Computed values

formula & symmetry & case & theory & remark & result \\
\hline
CdFeMnPb & P4mm, no. 99 & - & PBEsol & - & density of electronic states g(E) within roughly 0.2 eV on either side of the Fermi level 0.877 states/eV per atom; mean Fermi velocity ⟨v$_{F}$⟩ 2.772 10⁵ m/s; spin polarisation of the electronic states near the Fermi level -61.47 %; largest atomic spin magnetic moment 3.509 Bohr magnetons \\
Al$_{2}$Se$_{2}$Te & R3m, no. 160 & - & rev-vdW-DF2 & - & density of electronic states g(E) within roughly 0.2 eV on either side of the Fermi level 0.213 states/eV per atom \\
W5Co3Pt2 & P4/mmm & on the lattice of Fe5Co3Pt2 & PBEsol & - & density of electronic states g(E) within roughly 0.2 eV on either side of the Fermi level 1.127 states/eV per atom \\
NiPtSi$_{2}$ & Pmc2$_{1}$, no. 26 & ε_[010] = -3.6%, uniaxial & PBE & - & density of electronic states g(E) within roughly 0.2 eV on either side of the Fermi level 0.213 states/eV per atom; total energy per atom referenced to zero strain 9.420 meV/atom; uniaxial stress σ (positive in tension) -6.269 GPa \\
AgCuS & P4/nmm & - & PBEsol & doubtful & density of electronic states g(E) within roughly 0.2 eV on either side of the Fermi level 0.081 states/eV per atom \\
N$_{3}$TaW$_{2}$ & R32, no. 155 & +2% biaxial strain parallel to (0001) & PBE & - & density of electronic states g(E) within roughly 0.2 eV on either side of the Fermi level 0.488 states/eV per atom; total energy per atom referenced to zero strain 16.95 meV/atom; mean in-plane stress σ$_{∥}$ (positive = tensile) 12.26 GPa \\
Fe$_{2}$O$_{6}$RuSc & R3, no. 146 & - & PBEsol & doubtful & density of electronic states g(E) within roughly 0.2 eV on either side of the Fermi level 0.398 states/eV per atom; spin polarisation of the electronic states near the Fermi level -66.91 % \\
ordered ZrS$_{1.5}$Te$_{0.5}$ & P3m1, no. 156 & using the W$_{2}$S$_{3}$Te cell parameters & PBE+D3(BJ) & - & density of electronic states g(E) within roughly 0.2 eV on either side of the Fermi level 0.679 states/eV per atom \\
ZrSnSe2Te2 & - & sheet, +4.8% uniaxial strain along a shortest lattice vector, other dimensions held & PBEsol & doubtful & density of electronic states g(E) within roughly 0.2 eV on either side of the Fermi level 0.349 states/eV per atom; total energy per atom referenced to zero strain 16.33 meV/atom \\
Sn4P3 & R-3m & +0.75% uniaxial strain along [11-20] & rev-vdW-DF2 & - & density of electronic states g(E) within roughly 0.2 eV on either side of the Fermi level 0.315 states/eV per atom; total energy per atom referenced to zero strain 0.391 meV/atom; uniaxial stress σ (positive in tension) 0.617 GPa \\
GdPb$_{2}$Ru$_{2}$ & I4/mmm, no. 139 & - & r2SCAN & - & density of electronic states g(E) within roughly 0.2 eV on either side of the Fermi level 0.522 states/eV per atom; spin polarisation of the electronic states near the Fermi level 3.51 %; largest atomic spin magnetic moment 6.842 Bohr magnetons \\
BaIrO$_{4}$Sr & I4mm, no. 107 & - & LAK & - & density of electronic states g(E) within roughly 0.2 eV on either side of the Fermi level 0.297 states/eV per atom; spin polarisation of the electronic states near the Fermi level -85.78 % \\
Au1 Cu1 Nb2 Sc2 & Cm, monoclinic & +1.5% biaxial strain in the (001) plane & PBE & doubtful: the average over energy may be far from the value at the Fermi level itself, and can even change the other way & density of electronic states g(E) within roughly 0.2 eV on either side of the Fermi level 0.659 states/eV per atom \\
BiS$_{3}$Sb & Immm, no. 71 & under 2 GPa & LDA & doubtful: it relaxed to a cell whose proportions differ from the given one's by over 8% & density of electronic states g(E) within roughly 0.2 eV on either side of the Fermi level 0.392 states/eV per atom \\
AuBi$_{8}$Pd & C222, no. 21 & -3% biaxial strain parallel to (100), zero out-of-plane strain & TPSS & - & density of electronic states g(E) within roughly 0.2 eV on either side of the Fermi level 0.572 states/eV per atom \\
BN$_{2}$Sc & Aem2, no. 39 & - & LDA & - & density of electronic states g(E) within roughly 0.2 eV on either side of the Fermi level 0.049 states/eV per atom \\
CuO$_{3}$PbSr & Imm2, no. 44 & under 2.5 GPa & PBE & - & density of electronic states g(E) within roughly 0.2 eV on either side of the Fermi level 0.124 states/eV per atom \\
Ca$_{2}$S$_{6}$VZr & P$\bar{3}$m1, no. 164 & - & optB86b-vdW & - & density of electronic states g(E) within roughly 0.2 eV on either side of the Fermi level 0.389 states/eV per atom; spin polarisation of the electronic states near the Fermi level 48.94 %; largest atomic spin magnetic moment 0.521 Bohr magnetons \\
NbS$_{6}$W$_{2}$ & P$\bar{3}$m1, no. 164 & under 3 GPa & r2SCAN+rVV10 & - & density of electronic states g(E) within roughly 0.2 eV on either side of the Fermi level 0.417 states/eV per atom \\
SeTaTe & P$\bar{6}$m2, no. 187 & - & LDA & - & density of electronic states g(E) within roughly 0.2 eV on either side of the Fermi level 1.036 states/eV per atom \\
AlAsNiPt & Pmn2$_{1}$, no. 31 & - & r2SCAN & - & density of electronic states g(E) within roughly 0.2 eV on either side of the Fermi level 0.296 states/eV per atom \\
AgAl$_{5}$Cu$_{4}$ & C2/m, no. 12 & ε_[010] = +2.4%, uniaxial & r2SCAN & - & density of electronic states g(E) within roughly 0.2 eV on either side of the Fermi level 0.200 states/eV per atom; total energy per atom referenced to zero strain 4.150 meV/atom; uniaxial stress σ (positive in tension) 4.007 GPa \\
IrSi2 & Fm-3m & - & WC & - & density of electronic states g(E) within roughly 0.2 eV on either side of the Fermi level 0.346 states/eV per atom; mean Fermi velocity ⟨v$_{F}$⟩ 8.128 10⁵ m/s \\
InGaNAs & Pm & +0.5% uniaxial strain along [010] & r2SCAN+rVV10 & - & density of electronic states g(E) within roughly 0.2 eV on either side of the Fermi level 0.085 states/eV per atom \\
Ti2HfCN2 & Imm2 & +1% uniaxial strain along [100] & PBEsol & - & density of electronic states g(E) within roughly 0.2 eV on either side of the Fermi level 0.362 states/eV per atom; total energy per atom referenced to zero strain 1.380 meV/atom; uniaxial stress σ (positive in tension) 4.326 GPa \\
GaGeIn & P6$_{3}$/mmc, no. 194 & using the InAlGe cell parameters & PBE & doubtful & density of electronic states g(E) within roughly 0.2 eV on either side of the Fermi level 0.388 states/eV per atom \\
ordered Sn$_{0.5}$Ge$_{0.2}$Si$_{0.3}$ & R3m, no. 160 & ε_[0001] = +3%, uniaxial & PBEsol+SOC & - & density of electronic states g(E) within roughly 0.2 eV on either side of the Fermi level 0.122 states/eV per atom \\
Co$_{3}$Ga$_{2}$Mn$_{3}$N$_{2}$ & Pmmm, no. 47 & -3% biaxial strain parallel to (100) & PBEsol & - & density of electronic states g(E) within roughly 0.2 eV on either side of the Fermi level 0.781 states/eV per atom; spin polarisation of the electronic states near the Fermi level 1.67 %; largest atomic spin magnetic moment 1.012 Bohr magnetons; total energy per atom referenced to zero strain 32.01 meV/atom; mean in-plane stress σ$_{∥}$ (positive = tensile) -18.23 GPa \\
AuCu$_{2}$In$_{2}$Ni & P$\bar{6}$m2, no. 187 & - & MS2 & - & density of electronic states g(E) within roughly 0.2 eV on either side of the Fermi level 0.325 states/eV per atom \\
Pt$_{2}$S$_{3}$Se$_{3}$V & P3m1, no. 156 & using the SnPt$_{2}$S$_{3}$Se$_{3}$ cell parameters & rev-vdW-DF2 & - & density of electronic states g(E) within roughly 0.2 eV on either side of the Fermi level 0.341 states/eV per atom; spin polarisation of the electronic states near the Fermi level 75.13 %; largest atomic spin magnetic moment 1.374 Bohr magnetons \\
Cu$_{3}$TaTi$_{2}$ & P3m1, no. 156 & - & PBEsol & - & density of electronic states g(E) within roughly 0.2 eV on either side of the Fermi level 1.070 states/eV per atom \\
antiperovskite CMgNi$_{3}$ & - & - & PBE+SOC & - & density of electronic states g(E) within roughly 0.2 eV on either side of the Fermi level 0.877 states/eV per atom \\